Calculated properties

crystal  case  theory  remark  result
InGaZnO4 in the amorphous phase  O atom (bonded to 3 Ga; 2.48 Å from the defect) at an O vacancy holding one H (charge -1; as H on metal; the missing O was bonded to 1 In, 2 Ga and 1 Zn; nearest metals Ga at 1.5 Å, Zn at 1.7 Å, In at 2.4 Å, Ga at 2.5 Å and Ga at 2.9 Å)  r2SCAN  not checked against measurements; a learned potential made the glass; it may ionize in a larger cell; metals trap two of the electrons, and in HSE06 such forms are almost never as stable as charge +1; without the cell's charged background, about 0.2 eV higher per unit of positive charge; with the core hole its sign may differ  O 1s binding energy shift in the initial-state approximation, relative to the O mean in the pristine film -0.13 eV; O 1s BE shift (initial state only, same atom, defective minus pristine) -0.06 eV
Ga2O3 in the amorphous phase  O atom (bonded to 3 Ga; 3.63 Å from the defect) at an O vacancy holding one H (charge +1; as H on metal; the missing O was bonded to 3 Ga; nearest metals Ga at 1.9 Å, Ga at 2.1 Å, Ga at 2.1 Å, Ga at 3.0 Å and Ga at 3.2 Å)  r2SCAN  not checked against measurements; a learned potential made the glass; without the cell's charged background, about 0.2 eV higher per unit of positive charge; with the core hole its sign may differ  O 1s binding energy shift in the initial-state approximation, relative to the O mean in the pristine film -0.77 eV; O 1s BE shift (initial state only, same atom, defective minus pristine) -0.04 eV
amorphous InGaZnO_x (In/Ga/Zn molar ratio 3/1/1)  O atom (of a hydroxyl; neighbours Zn at 2.02 Å (which has 4 O), In at 2.19 Å (6 O), In at 2.35 Å (6 O); H at 0.990 Å; 0.99 Å from the defect) at interstitial H (charge +1; as a hydroxyl; nearest metals Zn at 2.3 Å, In at 2.6 Å, In at 2.6 Å, In at 2.6 Å and In at 3.0 Å)  r2SCAN  not checked against measurements; a learned potential made the glass; the structure isn't a minimum in HSE06; includes a lasting rearrangement of the glass; without the cell's charged background, about 0.2 eV higher per unit of positive charge; with the core hole its sign may differ  O 1s binding energy shift in the initial-state approximation, relative to the O mean in the pristine film 1.28 eV; O 1s BE shift (initial state only, same atom, defective minus pristine) 1.22 eV
amorphous InGaZnO_x (In/Ga/Zn molar ratio 10/1/1)  O atom (bonded to 2 In and 1 Ga; 2.89 Å from the defect) at an O vacancy with one H 2.5 Å away (charge -1; as H on metal; the missing O was bonded to 2 In and 1 Ga; the metals nearest to the vacant site are In at 1.4 Å, Ga at 1.6 Å, In at 2.2 Å, In at 3.2 Å and In at 3.5 Å)  r2SCAN  not checked against measurements; a learned potential made the glass; metals trap two of the electrons, and in HSE06 such forms are almost never as stable as charge +1; without the cell's charged background, about 0.2 eV higher per unit of positive charge; with the core hole its sign may differ  O 1s binding energy shift in the initial-state approximation, relative to the O mean in the pristine film 0.17 eV; O 1s BE shift (initial state only, same atom, defective minus pristine) 0.12 eV
amorphous In-Ga oxide (In:Ga = 1:5)  O atom (bonded to 3 Ga; 2.75 Å from the defect) at an O vacancy (charge 0; the missing O was bonded to 3 Ga; nearest metals Ga at 1.5 Å, Ga at 1.8 Å, Ga at 2.4 Å, Ga at 2.9 Å and In at 3.6 Å)  r2SCAN  not checked against measurements; a learned potential made the glass; with the core hole its sign may differ  O 1s binding energy shift in the initial-state approximation, relative to the O mean in the pristine film 0.28 eV; O 1s BE shift (initial state only, same atom, defective minus pristine) -0.03 eV
amorphous InGaZnO_x (In/Ga/Zn molar ratio 2/1/1)  O atom (bonded to 3 In; 3.44 Å from the defect) at an O vacancy (charge +2; the missing O was bonded to 2 In and 1 Ga; nearest metals In at 2.0 Å, In at 2.3 Å, Ga at 2.5 Å, In at 3.1 Å and In at 3.4 Å)  r2SCAN  not checked against measurements; a learned potential made the glass; includes a lasting rearrangement of the glass; without the cell's charged background, about 0.2 eV higher per unit of positive charge; with the core hole its sign may differ  O 1s binding energy shift in the initial-state approximation, relative to the O mean in the pristine film -0.59 eV; O 1s BE shift (initial state only, same atom, defective minus pristine) -0.15 eV
amorphous In-Ga mixed oxide with a molar In-to-Ga ratio of 1:1  O atom (bonded to 3 Ga; 3.24 Å from the defect) at an O vacancy holding one H (charge -1; as H on metal; the missing O was bonded to 3 In and 1 Ga; nearest metals In at 1.6 Å, Ga at 1.7 Å, In at 2.4 Å, In at 2.4 Å and Ga at 3.6 Å)  r2SCAN  not checked against measurements; a learned potential made the glass; metals trap two of the electrons, and in HSE06 such forms are almost never as stable as charge +1; without the cell's charged background, about 0.2 eV higher per unit of positive charge; with the core hole its sign may differ  O 1s binding energy shift in the initial-state approximation, relative to the O mean in the pristine film 0.87 eV; O 1s BE shift (initial state only, same atom, defective minus pristine) -0.22 eV
amorphous InGaZnO_x (In/Ga/Zn molar ratio 2/1/3)  O atom (bonded to 2 In, 1 Ga and 1 Zn; to 2 In and 1 Ga without the defect; 2.52 Å from the defect) at an O vacancy holding one H (charge -1; as H on metal; the missing O was bonded to 2 In and 2 Zn; nearest metals Zn at 1.7 Å, In at 1.8 Å, Zn at 2.0 Å, In at 2.4 Å and In at 3.5 Å)  r2SCAN  not checked against measurements; a learned potential made the glass; it may ionize in a larger cell; metals trap two of the electrons, and in HSE06 such forms are almost never as stable as charge +1; without the cell's charged background, about 0.2 eV higher per unit of positive charge; with the core hole its sign may differ  O 1s binding energy shift in the initial-state approximation, relative to the O mean in the pristine film -0.49 eV; O 1s BE shift (initial state only, same atom, defective minus pristine) -0.20 eV
amorphous In-Ga mixed oxide with a molar In-to-Ga ratio of 3:1  O atom (bonded to 2 In and 1 Ga; 3.59 Å from the defect) at an O vacancy with one H 2.3 Å away (charge -1; as H on metal; the missing O was bonded to 3 In; the metals nearest to the vacant site are In at 1.3 Å, In at 2.0 Å, In at 2.5 Å, In at 3.7 Å and In at 3.8 Å)  r2SCAN  not checked against measurements; a learned potential made the glass; the structure isn't a minimum in HSE06; it may ionize in a larger cell; metals trap two of the electrons, and in HSE06 such forms are almost never as stable as charge +1; without the cell's charged background, about 0.2 eV higher per unit of positive charge; with the core hole its sign may differ  O 1s binding energy shift in the initial-state approximation, relative to the O mean in the pristine film -0.04 eV; O 1s BE shift (initial state only, same atom, defective minus pristine) -0.20 eV
amorphous In-Ga mixed oxide with a molar In-to-Ga ratio of 2:1  O atom (bonded to 4 In; 2.77 Å from the defect) at interstitial H (charge -1; as H on metal; nearest metals In at 1.8 Å, In at 1.8 Å, Ga at 3.0 Å, Ga at 3.1 Å and In at 3.3 Å)  r2SCAN  not checked against measurements; a learned potential made the glass; usually not the lowest form at this charge; without the cell's charged background, about 0.2 eV higher per unit of positive charge; with the core hole its sign may differ  O 1s binding energy shift in the initial-state approximation, relative to the O mean in the pristine film -0.37 eV; O 1s BE shift (initial state only, same atom, defective minus pristine) -0.01 eV
amorphous InGaZnO_x (In/Ga/Zn molar ratio 2/1/2)  O atom (bonded to 2 In and 2 Zn; to 2 In and 1 Zn without the defect; 3.90 Å from the defect) at interstitial H (charge -1; as a hydroxyl; nearest metals In at 2.6 Å, In at 2.7 Å, Ga at 2.7 Å, In at 2.8 Å and In at 3.0 Å)  r2SCAN  not checked against measurements; a learned potential made the glass; it may ionize in a larger cell; metals trap two of the electrons, and in HSE06 such forms are almost never as stable as charge +1; includes a lasting rearrangement of the glass; without the cell's charged background, about 0.2 eV higher per unit of positive charge; with the core hole its sign may differ  O 1s binding energy shift in the initial-state approximation, relative to the O mean in the pristine film 0.00 eV; O 1s BE shift (initial state only, same atom, defective minus pristine) 0.47 eV
amorphous In-Zn mixed oxide with a molar In-to-Zn ratio of 1:1  O atom (bonded to 3 In and 1 Zn; 3.62 Å from the defect) at interstitial H (charge +1; as a hydroxyl; nearest metals In at 2.6 Å, In at 2.7 Å, In at 2.7 Å, In at 2.8 Å and In at 2.9 Å)  r2SCAN  not checked against measurements; a learned potential made the glass; without the cell's charged background, about 0.2 eV higher per unit of positive charge; with the core hole its sign may differ  O 1s binding energy shift in the initial-state approximation, relative to the O mean in the pristine film 0.16 eV; O 1s BE shift (initial state only, same atom, defective minus pristine) 0.09 eV
amorphous In-Ga-Zn oxide (In:Ga:Zn = 3:2:1)  O atom (bonded to 1 In, 2 Ga and 1 Zn; 3.28 Å from the defect) at an O vacancy (charge 0; the missing O was bonded to 2 In, 1 Ga and 1 Zn; nearest metals Ga at 1.5 Å, In at 2.1 Å, In at 2.6 Å, Zn at 2.9 Å and Zn at 3.0 Å)  r2SCAN  not checked against measurements; a learned potential made the glass; with the core hole its sign may differ  O 1s binding energy shift in the initial-state approximation, relative to the O mean in the pristine film 0.27 eV; O 1s BE shift (initial state only, same atom, defective minus pristine) 0.10 eV
amorphous In-Ga-Zn oxide (In:Ga:Zn = 2:3:1)  O atom (bonded to 1 In and 2 Ga; 3.29 Å from the defect) at an O vacancy holding two H (charge +2; as one H on metal and a hydroxyl; the missing O was bonded to 1 In and 2 Ga; nearest metals Ga at 1.8 Å, In at 2.2 Å, Ga at 2.5 Å, Ga at 3.4 Å and Ga at 3.8 Å)  r2SCAN  not checked against measurements; a learned potential made the glass; without the cell's charged background, about 0.2 eV higher per unit of positive charge; with the core hole its sign may differ  O 1s binding energy shift in the initial-state approximation, relative to the O mean in the pristine film -0.27 eV; O 1s BE shift (initial state only, same atom, defective minus pristine) -0.04 eV
amorphous Ga-Zn mixed oxide with a molar Ga-to-Zn ratio of 5:1  O atom (bonded to 2 Ga and 1 Zn; 2.74 Å from the defect) at interstitial H (charge +1; as a hydroxyl; nearest metals Ga at 2.4 Å, Ga at 2.4 Å, Ga at 2.4 Å, Ga at 2.5 Å and Ga at 2.9 Å)  r2SCAN  not checked against measurements; a learned potential made the glass; without the cell's charged background, about 0.2 eV higher per unit of positive charge; with the core hole its sign may differ  O 1s binding energy shift in the initial-state approximation, relative to the O mean in the pristine film 0.08 eV; O 1s BE shift (initial state only, same atom, defective minus pristine) 0.11 eV
a-HfO2 on a-InGa3Zn2O8  model's only O atom bonded to three Hf and one In in the amorphous HfO2 in a stack  PBEsol on HSE06 geometries  atoms' shifts narrowly missed their lab check; one small model of the interface  initial-state O 1s core-level shift relative to the mean line inside amorphous HfO2 0.65 eV